According to r²SCAN, a Si vacancy holding 4 added H near the interface of SiO2 on Si0.75Ge0.25(001) with the in-plane lattice of Si (within Si0.75Ge0.25, 3.5 Å from interface no. 1) (remark: one site in one model; a nearby site is lower; a lower state of another sort isn't counted; not checked against measurements) has an Eb relative to 4 isolated H atoms (Eb > 0 if bound), EF at the conduction band minimum of Si0.75Ge0.25 of 11.71 eV.